Formula & Symmetry & Case & Method & Result \\
\hline
Li4Ta3NbO12 & R3 & Li 1s core level, reference: lithium, in space group 229 & r²SCAN & E$_B$ referred to the valence-band maximum (VBM) 52.48 eV; core-level shift (CLS) -2.22 eV; core-level shift in the initial-state approximation -4.50 eV; screening contribution to ΔE$_B$ 2.28 eV \\
kesterite Cu2ZnGeS4 & I-4 & Cu 2p3/2 core level & HSE06 & E$_B$ referred to the valence-band maximum (VBM) 929.50 eV \\
Bi2GeO5 & Cmc21 & Ge 3d5/2 core level & HSE06 & E$_B$ referred to the valence-band maximum (VBM) 28.98 eV \\
Y$_3$RuO$_7$ & C222$_1$, No. 20 & O 1s core level, reference: IrO2, in space group 136 & r²SCAN & E$_B$ referred to the valence-band maximum (VBM) 528.01 eV; core-level shift (CLS) -1.99 eV; core-level shift in the initial-state approximation -3.04 eV; screening contribution to ΔE$_B$ 1.05 eV \\
ordered GaSb$_{0.125}$As$_{0.875}$ & F-43m, No. 216 & As 3d core level, reference: arsenic, in space group 166 & r²SCAN & E$_B$ referred to the valence-band maximum (VBM) 40.62 eV; core-level shift (CLS) -1.08 eV; core-level shift in the initial-state approximation -1.33 eV; screening contribution to ΔE$_B$ 0.25 eV \\
MgCuP & P4/nmm, No. 129 & P 2p3/2 core level & HSE06 & E$_B$ referred to the valence-band maximum (VBM) 128.78 eV \\
Mg2SnO4 & P4122 & O 1s core level, reference: IrO2, in space group 136 & r²SCAN & E$_B$ referred to the valence-band maximum (VBM) 528.00 eV; core-level shift (CLS) -2.00 eV; core-level shift in the initial-state approximation -4.07 eV; screening contribution to ΔE$_B$ 2.08 eV \\
stibioclaudetite (SbAsO3) & P21/c & As 3d core level, reference: arsenic, in space group 166 & r²SCAN & E$_B$ referred to the valence-band maximum (VBM) 41.86 eV; core-level shift (CLS) 0.16 eV; core-level shift in the initial-state approximation -1.40 eV; screening contribution to ΔE$_B$ 1.57 eV \\
monoclinic BaBiO$_3$ & C2/m, No. 12 & Bi 4f7/2 core level & HSE06 & E$_B$ referred to the valence-band maximum (VBM) 155.81 eV \\
wurtzite GaN & P63mc & Ga 2p core level, reference: gallium, in space group 64 & r²SCAN & E$_B$ referred to the valence-band maximum (VBM) 1115.64 eV; core-level shift (CLS) -0.76 eV; core-level shift in the initial-state approximation -2.25 eV; screening contribution to ΔE$_B$ 1.49 eV \\
monoclinic Cu2GeS3 & Cc & S 2p3/2 core level & HSE06 & E$_B$ referred to the valence-band maximum (VBM) 161.74 eV \\
SrCu3Sn4O12 & Im-3 & Sn 3d5/2 core level & HSE06 & E$_B$ referred to the valence-band maximum (VBM) 481.26 eV \\